Simulation summary

zinc-blende GaAs [F-43m], As on Ga's site next to a vacancy of Ga, charge 0, spin 1/2, about C1 symmetry, nucleus: As with 4 Ga at 2.46 to 2.48 Å, 4.06 Å from the atom with the most spin by r²SCAN on HSE06 geometries (remark: probably depends on the cell's size) => quadrupole coupling eQVzz/h of ⁷⁵As 20.8 MHz, net spin on the atom (in its Voronoi cell) 0.042 electrons